CrPO5 [Cc, #9], neutral phosphorus-on-chromium antisite, 28-atom supercell, referenced to the pure elements
functional: r2SCAN
remark: doubtful
formation energy: 1.13 eV

ordered Ga0.25Al0.75As [Cm, #8], neutral arsenic interstitial, 32-atom supercell, referenced to the pure elements
functional: r2SCAN+D4
formation energy: 3.70 eV

MgGa2SnO6 [P-3m1], neutral Sn vacancy, 40-atom cell, from the pure elements
functional: PBEsol
formation energy: 10.04 eV

Mg2NiAl3 [P6_3/mmc, #194], neutral aluminum vacancy, 36-atom supercell, referenced to the pure elements
functional: MACE-MPA-0 (machine-learned potential)
formation energy: 0.74 eV

LiSrCrF6 [P312, #149], neutral fluorine vacancy, 27-atom supercell, referenced to the pure elements
functional: r2SCAN
formation energy: 5.38 eV

Ba7Au2In2 [C2/m, #12], neutral barium vacancy (site 1 of 3), 33-atom supercell, referenced to the pure elements
functional: HSE06
remark: doubtful: it includes the strain energy of another functional's geometry
formation energy: 1.40 eV

PbCd2Te3 [P1, #1], neutral lead-on-cadmium antisite (site 1 of 4), 36-atom supercell, referenced to the pure elements
functional: LDA
remark: doubtful: it includes the strain energy of another functional's geometry
formation energy: 0.15 eV

GaBNP [Pmc21], neutral N vacancy, 32-atom cell, from the pure elements
functional: PBEsol
formation energy: 2.70 eV

β-LiSn, neutral tin vacancy (site 1 of 2), lithium-rich, 24 atoms/cell
functional: HSE06
remark: doubtful: it includes the strain energy of another functional's geometry
formation energy: 0.46 eV

Pb4Cd3SeTe6 [P-1, #2], neutral tellurium-on-lead antisite (next to 1 Se and 5 Te), 28-atom supercell, referenced to the pure elements
functional: PET-OMAD-S (machine-learned potential)
formation energy: 1.15 eV

ordered W0.5Mo0.5GeSi [Amm2, #38], neutral germanium-on-silicon antisite (next to 3 Ge, 3 Mo, 2 Si and 2 W), 36-atom supercell, referenced to the pure elements
functional: PBEsol
formation energy: 0.56 eV

ordered HfPtS1.5Se2.5, neutral selenium vacancy (site 3 of 3) in a sheet, 36-atom supercell, referenced to the pure elements
functional: r2SCAN+SOC
remark: doubtful: it includes the strain energy of another functional's geometry
formation energy: 1.66 eV

HfPt2S3Se3 [P3m1], neutral Se vacancy (site 1 of 3), 36-atom cell, from the pure elements
functional: rVV10
formation energy: 1.87 eV

Ta3WSe8, neutral Se vacancy (site 3 of 4) in a sheet, 36-atom cell, from the pure elements
functional: r2SCAN+SOC
remark: doubtful: it includes the strain energy of another functional's geometry
formation energy: 2.84 eV

FeNi6Ga [P4/mmm, #123], neutral gallium vacancy, 32-atom supercell, referenced to the pure elements
functional: r2SCAN+rVV10
formation energy: 3.00 eV

ilmenite-type sodium manganese trichloride, neutral sodium vacancy, 30-atom supercell, referenced to the pure elements
functional: r2SCAN
formation energy: 3.98 eV

ordered Ta0.25Nb0.75As0.125P0.875 [Amm2, #38], neutral niobium vacancy (site 4 of 4), 32-atom supercell, referenced to the pure elements
functional: r2SCAN
formation energy: 4.27 eV

In4Bi3 [R-3, #148], neutral indium vacancy (site 2 of 3), indium-rich, 28 atoms/cell
functional: PBEsol
formation energy: 0.48 eV

ordered Zr0.5Ti0.5Se1.5Te0.5 [P3m1, #156], neutral tellurium vacancy, 54-atom supercell, referenced to the pure elements
functional: vdW-DF2
remark: doubtful: it includes the strain energy of another functional's geometry
formation energy: 1.23 eV

Ba2LuBiO6 [Fm-3m], neutral Ba vacancy, 30-atom cell, from the pure elements
functional: r2SCAN
formation energy: 9.85 eV

Mo5Ge3C [P6_3/mcm, #193], neutral carbon vacancy, 36-atom supercell, referenced to the pure elements
functional: r2SCAN
formation energy: 0.58 eV

LiScNiSi [F-43m], neutral Li-on-Sc antisite, 32-atom cell, from the pure elements
functional: vdW-DF2
remark: doubtful
formation energy: 0.91 eV

ordered Sn0.5Ge2Si0.5N4 [F-43m, #216], neutral silicon-on-germanium antisite, 28-atom supercell, referenced to the pure elements
functional: WC
remark: doubtful: it includes the strain energy of another functional's geometry
formation energy: -2.65 eV

Ba2Pd6AlB [C2/m, #12], neutral aluminum-on-palladium antisite, 30-atom supercell, referenced to the pure elements
functional: HSE06
remark: doubtful: it includes the strain energy of another functional's geometry
formation energy: 0.71 eV

HfTa5W6 [C2/m, #12], neutral tantalum-on-tungsten antisite (14-fold site), 24-atom supercell, referenced to the pure elements
functional: MACE-MPA-0 (machine-learned potential)
formation energy: 0.25 eV

Fr2Ni3S4 [Fmmm, #69], neutral francium interstitial, 36-atom supercell, referenced to the pure elements
functional: BEEF-vdW
remark: doubtful: it includes the strain energy of another functional's geometry
formation energy: 1.99 eV

Be12Nb [I4/mmm, #139], neutral beryllium vacancy (14-fold site), niobium-rich, 52 atoms/cell
functional: r2SCAN
formation energy: 1.60 eV

NbAuAl [I4mm, #107], neutral gold vacancy, 27-atom supercell, referenced to the pure elements
functional: HSE06
remark: doubtful: it includes the strain energy of another functional's geometry
formation energy: 1.28 eV

Y4C2Te [P2_1/m, #11], neutral carbon vacancy, 28-atom supercell, referenced to the pure elements
functional: PBEsol
formation energy: 0.93 eV

LiSc2RuO6 [P21/c], neutral Li-on-Ru antisite, 40-atom cell, from the pure elements
functional: PBEsol
remark: not the ground state
formation energy: 2.21 eV

Zr2NbAu [P4/mmm, #123], neutral gold-on-niobium antisite, 32-atom supercell, referenced to the pure elements
functional: r2SCAN
formation energy: -0.77 eV

beryllia (BeO) [P6_3/m, #176], neutral interstitial hydrogen atom, beryllium-rich, 36 atoms/cell
functional: MS2
remark: doubtful: it includes the strain energy of another functional's geometry
formation energy: 2.49 eV